## Ta3Ge2Si4 (C2), +1% uniaxial strain along [100]
PBE results
maximum distance from Ta to its first-shell neighbors: 3.300 Å
⟨ε_⊥⟩: -0.168 %

## LaO₄Ta (#36)
PBEsol results
maximum distance from Ta to its first-shell neighbors: 2.081 Å

## Ta2O5 (Pmmn), -2.4% biaxial strain in the (001) plane
PBEsol results
maximum distance from Ta to its first-shell neighbors: 2.152 Å
(001) out-of-plane strain: 1.641 %

## Ta2WReS8 (Pmm2)
PBE+D3(BJ) results
maximum distance from Ta to its first-shell neighbors: 2.452 Å

## IrO₄Ta (#14), under 5 GPa pressure
r2SCAN results
maximum distance from Ta to its first-shell neighbors: 2.021 Å
ΔV/V_0: -1.594 %

## C₂N₄NbTa₅ (#8), +1.5% uniaxial strain parallel to [001]
r2SCAN results
maximum distance from Ta to its first-shell neighbors: 2.214 Å
⟨ε_⊥⟩: -0.370 %

## C₈Ta₃Ti₄V (#12), +1.2% uniaxial strain parallel to [001]
r2SCAN results
maximum distance from Ta to its first-shell neighbors: 2.210 Å
⟨ε_⊥⟩: -0.246 %

## TaW2 (Fmmm), +1.5% biaxial strain in the (001) plane
PBE results
maximum distance from Ta to its first-shell neighbors: 2.837 Å
(001) out-of-plane strain: -1.423 %

## As₃ReTa (#8), +1% (100) biaxial strain
PBEsol results
maximum distance from Ta to its first-shell neighbors: 3.311 Å
(100) out-of-plane strain: -0.502 %

## Nb₃P₄Ta (#25)
r2SCAN results
maximum distance from Ta to its first-shell neighbors: 2.541 Å

## TaNbO5 (Pm), at 6 GPa
r2SCAN results
maximum distance from Ta to its first-shell neighbors: 2.157 Å
ΔV/V_0: -2.670 %

## Cr₃N₅TaV (#8), +2.4% uniaxial strain parallel to [010]
PBEsol results
maximum distance from Ta to its first-shell neighbors: 2.139 Å
⟨ε_⊥⟩: -0.461 %